FeCo₃ [No. 221], dilute-limit Mg incorporation by r2SCAN meta-GGA => heat of solution of Mg 0.64 eV, heat of solution of Mg at saturation 0.64 eV, change of volume by one atom of Mg 4.2 Å³
Ta₄AlC₃ MAX phase, dilute-limit Mg incorporation by r2SCAN meta-GGA => heat of solution of Mg -0.19 eV, heat of solution of Mg at saturation -0.19 eV, change of volume by one atom of Mg -2.2 Å³
Co3Ir [Pm-3m], dilute Mg solute by r2SCAN meta-GGA => heat of solution of Mg -0.10 eV, heat of solution of Mg at saturation 1.14 eV, change of volume by one atom of Mg 4.0 Å³
CoIr2 [Immm], dilute Mg solute by r2SCAN meta-GGA => heat of solution of Mg -0.45 eV, heat of solution of Mg at saturation 0.79 eV, change of volume by one atom of Mg 1.3 Å³
WRu3 [P63/mmc], dilute Mg solute by r2SCAN meta-GGA => heat of solution of Mg 0.76 eV, heat of solution of Mg at saturation 1.33 eV, change of volume by one atom of Mg 2.8 Å³
FeCo4Ga [C2/m], dilute Mg solute by r2SCAN meta-GGA => heat of solution of Mg 0.16 eV, heat of solution of Mg at saturation 0.32 eV, change of volume by one atom of Mg 2.8 Å³
Zr₆C₅ [No. 12], dilute-limit Mg incorporation by r2SCAN meta-GGA => heat of solution of Mg 2.38 eV, heat of solution of Mg at saturation 2.38 eV, change of volume by one atom of Mg -0.2 Å³
Ta₃AlC₂ MAX phase, dilute-limit Mg incorporation by r2SCAN meta-GGA => heat of solution of Mg 0.52 eV, heat of solution of Mg at saturation 0.52 eV, change of volume by one atom of Mg 3.2 Å³
PtSi2 [Pnnm], dilute Mg solute by r2SCAN meta-GGA => heat of solution of Mg 0.29 eV, heat of solution of Mg at saturation 1.40 eV, change of volume by one atom of Mg 4.1 Å³
Hf4ZrC5 [I4/m], dilute Mg solute by r2SCAN meta-GGA => heat of solution of Mg 2.43 eV, heat of solution of Mg at saturation 2.43 eV, change of volume by one atom of Mg -1.0 Å³
Fe3Ir2 [C2/m], dilute Mg solute by r2SCAN meta-GGA => heat of solution of Mg -0.04 eV, heat of solution of Mg at saturation 0.50 eV, change of volume by one atom of Mg 4.1 Å³